First-principles data

ZrLiKF₆ in No. 163 | DFT (PBE) | enthalpy of formation: -3.42 eV per atom
GeO₂ in No. 119 | hybrid DFT (HSE06) | enthalpy of formation: -1.68 eV per atom [measured: GeO2 (phase not stated): formation enthalpy = -538 kJ/mol, or -1.86 eV/atom (298 K)]
Al₂MgH₈ in No. 3 | vdW-DF-cx | calculated band-gap energy: 3.66 eV
Bi₃CuGd₅ in No. 193 | r²SCAN+rVV10 | enthalpy of formation: -0.84 eV per atom